Calculated properties

1. BaTaS3 (P63/mmc): r2SCAN meta-GGA magnetic moment 0.00 μ_B/atom
2. CrReB (P4/mbm): r2SCAN meta-GGA magnetic moment 0.00 μ_B/atom
3. CuAsO₄ (P4₂/m, no. 84): r2SCAN meta-GGA magnetic moment 0.00 μ_B/atom
4. K₄Ba₂MnSi₂ (Amm2, no. 38): r2SCAN meta-GGA magnetic moment 0.01 μ_B/atom
5. LiSc₂NbO₆ (Pmn2₁, no. 31): r2SCAN meta-GGA magnetic moment 0.00 μ_B/atom
6. CeCo2B6 (Immm): DFT (PBE) magnetic moment 0.00 μ_B/atom
7. strontium polonide (SrPo) (Fm3̄m, no. 225): r2SCAN+rVV10 magnetic moment 0.00 μ_B/atom
8. Fe₄CoRhIr₂ (R3̄m, no. 166): r2SCAN meta-GGA magnetic moment 2.23 μ_B/atom
9. Ta2ReRuSb2 (I-42d): DFT (PBE) magnetic moment 0.00 μ_B/atom
10. post-perovskite ferric oxide: r2SCAN+U magnetic moment 0.00 μ_B/atom [experiment: Fe2O3 (γ): saturation moment per atom = 0.46 μB (0 K)]
11. PdAsPO₆ (P312, no. 149): r2SCAN meta-GGA magnetic moment 0.00 μ_B/atom
12. Ba2CePtO6 (Fm-3m): DFT (PBE) magnetic moment 0.00 μ_B/atom
13. TlInO₂Cl₂ (Pmm2, no. 25): r2SCAN+rVV10 magnetic moment 0.00 μ_B/atom
14. CaC₃Cl₂ (P3̄m1, no. 164): r2SCAN+rVV10 magnetic moment 0.00 μ_B/atom
15. LiLaH₃ (Pm3̄m, no. 221): DFT (PBE) magnetic moment 0.00 μ_B/atom
16. calcite CaCO3 (R-3c): r2SCAN+rVV10 magnetic moment 0.00 μ_B/atom
17. Li₁₁Sb₂N₇ (P1, no. 1): r2SCAN+rVV10 magnetic moment 0.00 μ_B/atom
18. RbCo₂O₄ (P2₁/m, no. 11): r2SCAN meta-GGA (remark: the magnetic order is undecided) magnetic moment 0.14 μ_B/atom
19. K₂MgGeS₄ (I4̄, no. 82): r2SCAN meta-GGA magnetic moment 0.00 μ_B/atom
20. RbMn₂AlO₆ (P1, no. 1): r2SCAN+rVV10 (remark: the magnetic order is undecided) magnetic moment 0.60 μ_B/atom
21. GdPdTe (F4̄3m, no. 216): DFT (PBE) magnetic moment 0.00 μ_B/atom
22. Sr₂ErRuO₆ double perovskite: r2SCAN meta-GGA (remark: 4f moments left out) magnetic moment 0.00 μ_B/atom
23. ZnP₂N₄ (I4̄2d, no. 122): r2SCAN meta-GGA magnetic moment 0.00 μ_B/atom
24. Fe₆Zn₂C (P4/mmm, no. 123): r2SCAN meta-GGA magnetic moment 1.64 μ_B/atom